Computed values

Formula & Symmetry & Case & Functional & Computed bandgap [eV] \\
\hline
Ag2GeSTe2 & Cmc21 & +1.6% uniaxial strain along [100] & B1WC & 0.71 \\